Formula & Symmetry & Theory & Atomic volume [Å^3/atom] \\
\hline
monoclinic AuCr$_2$MnO$_4$ & C2/m, No. 12 & MACE-MPA-0 (machine-learned potential) & 12.5 \\